According to r²SCAN molecular dynamics, a recoiling N atom in AlN (P63mc) (wurtzite structure, bonded to 4 Al, 192-atom cell at 0 K, kicked about 3° off the line of one of its bonds, towards that neighbour, 3° from pointing at a bonded neighbour, 71° from the c axis, on a line that passes 0.1 Å from the Al atom 1.9 Å ahead, one trajectory after a recoil of 39.1 eV) has a PE at 26.35 fs, referenced to the perfect lattice of 16.98 eV, a PE at 40.26 fs, referenced to the perfect lattice of 26.26 eV, a PE at 58.84 fs, referenced to the perfect lattice of 25.96 eV, a PE at 87.05 fs, referenced to the perfect lattice of 25.14 eV, a PE at 132.45 fs, referenced to the perfect lattice of 25.49 eV and a PE at 194.77 fs, referenced to the perfect lattice of 22.26 eV.